According to hybrid DFT (HSE06), the complex formed by P incorporated on the C sublattice and vanadium incorporated on the Si sublattice in 4H-SiC [#186] (in its lowest form at each charge) (remark: not checked against measurements) has a hydrostatic strain-induced shift in formation energy for charge state q = 0 at ΔV/V = -1.5% of 330 meV, a hydrostatic strain-induced shift in formation energy for charge state q = 0 at ΔV/V = +1.5% of -323 meV, a change in defect formation energy at -2% biaxial strain in the (001) plane for charge state 0 of 1011 meV, a change in defect formation energy at +2% biaxial strain in the (001) plane for charge state 0 of -977 meV, a formation energy at -1% strain under [100] uniaxial stress relative to the unstrained crystal, charge state 0, energetically most favourable orientation of 193 meV and a formation energy at +1% strain under [100] uniaxial stress relative to the unstrained crystal, charge state 0, energetically most favourable orientation of -200 meV.
At the hybrid DFT (HSE06) level, the complex formed by substitutional As and a lattice vacancy in Ge-I (in its lowest form at each charge) shows a hydrostatic strain-induced shift in formation energy for charge state q = -2 at ΔV/V = -1.5%, with EF at the valence band maximum of -127 meV, a hydrostatic strain-induced shift in formation energy for charge state q = -2 at ΔV/V = +1.5%, with EF at the valence band maximum of 106 meV, a formation energy shift for q = -2 at EF = EV under -2% in-plane biaxial strain on (001), energetically preferred orientation of -562 meV, a formation energy shift for q = -2 at EF = EV under +2% in-plane biaxial strain on (001), energetically preferred orientation of -278 meV, a change in defect formation energy at -1% strain under uniaxial stress along [110] for charge state -2, most favorable orientation, Fermi level at the VBM of -271 meV and a change in defect formation energy at +1% strain under uniaxial stress along [110] for charge state -2, most favorable orientation, Fermi level at the VBM of -77 meV.
At the hybrid DFT (HSE06) level, the complex formed by Be incorporated on the Ga sublattice and Li incorporated on the Ga sublattice in β-Ga₂O₃ [#12] (in its lowest form at each charge) (remark: the supercell may bias an open shell's anisotropy; not checked against measurements) shows a hydrostatic strain-induced shift in formation energy for charge state q = -2 at ΔV/V = -1.5%, with EF at the valence band maximum of -50 meV, a hydrostatic strain-induced shift in formation energy for charge state q = -2 at ΔV/V = +1.5%, with EF at the valence band maximum of 32 meV, a formation enthalpy change of the defect in charge state -2 with -2% equibiaxial strain in the (001) plane, Fermi energy at the valence-band edge of -76 meV, a formation enthalpy change of the defect in charge state -2 with +2% equibiaxial strain in the (001) plane, Fermi energy at the valence-band edge of -257 meV, a change in defect formation energy at -1% strain under uniaxial stress along [100], charge state -2, Fermi level at the VBM of 16 meV and a change in defect formation energy at +1% strain under uniaxial stress along [100], charge state -2, Fermi level at the VBM of -28 meV.
At the hybrid DFT (HSE06) level, the complex formed by Cd incorporated on the Ga sublattice and Si incorporated on the Ga sublattice in α-GaN (in its lowest form at each charge) (remark: not checked against measurements) shows a hydrostatic strain-induced shift in formation energy for charge state q = +1 at ΔV/V = -1.5%, with EF at the valence band maximum of 59 meV, a hydrostatic strain-induced shift in formation energy for charge state q = +1 at ΔV/V = +1.5%, with EF at the valence band maximum of -58 meV, a formation enthalpy change of the defect in charge state +1 with -2% equibiaxial strain in the (001) plane, Fermi energy at the valence-band edge of 133 meV, a formation enthalpy change of the defect in charge state +1 with +2% equibiaxial strain in the (001) plane, Fermi energy at the valence-band edge of -42 meV, a change in defect formation energy at -1% strain under uniaxial stress along [100] for charge state +1, most favorable orientation, Fermi level at the VBM of 28 meV and a change in defect formation energy at +1% strain under uniaxial stress along [100] for charge state +1, most favorable orientation, Fermi level at the VBM of -31 meV.